Within DFT (r2SCAN), O interstitial at the (112)[1-10] symmetric tilt GB in C11b MoSi₂ (lowest-energy interstitial site, one solute atom per 0.82 nm²) (remark: not checked against measurements) is found to have a ΔE_seg (bulk interstitial reference in MoSi₂, negative = segregation favored) of -1.89 eV.